{"formula": "orthorhombic perovskite BaTiO3", "case": "pressure: 5 GPa", "measured": "BaTiO3 (P4mm) at ambient pressure: electronic permittivity = 5.76 (approximate, square of visible refractive index 2.4); BaTiO3 (orthorhombic, Amm2) at ambient pressure: refractive index = 2.395 (at 589 nm, least principal value)", "xc": "LDA", "average ε_∞": 6.466, "mean long-wavelength refractive index": 2.543}
{"formula": "Bi4 S3 Te3", "case": "freestanding sheet", "xc": "PBE", "remark": "doubtful", "CBM depth below vacuum [eV]": 4.3}
{"formula": "Ba2 O6 Sn1 Ti1", "sg": "P4/mmm, tetragonal", "case": "(001) plane strained biaxially by +0.75%", "xc": "PET-OMat-S (machine-learned potential)", "mean atomic volume [Å³/atom]": 14}
{"formula": "Al3 As2 P1", "sg": "Imm2, orthorhombic", "xc": "PET-OMat-S (machine-learned potential)", "lowest optical-branch frequency at the BZ center (negative for an imaginary mode) [cm-1]": 94.08}